HSE06 (relaxed in HSE06) gives H_O (one H on an O site) in amorphous In-Ga-Zn oxide with In:Ga:Zn = 3:2:1 (remark: a learned potential made the glass; not checked against measurements; the RPA puts such levels lower in energy; leaves out sites that trap nothing; some of its traps are shallow in r2SCAN, and may ionise in a larger cell) a standard deviation over sites of the transition level (+1/-1) of 0.16 eV and a standard deviation over sites of the transition level (+1/-1, after any downhill hop at each charge) of 0.15 eV. DFT-HSE06 gives amorphous indium gallium oxide (In:Ga = 1:2 in atomic ratio) with interstitial hydrogen (remark: a learned potential made the glass; not checked against measurements; the RPA puts such levels lower in energy; some of its traps are shallow in r2SCAN, and may ionise in a larger cell) a standard deviation over sites of the transition level (+1/-1) of 0.22 eV and a standard deviation over sites of the transition level (+1/-1, after any downhill hop at each charge) of 0.22 eV.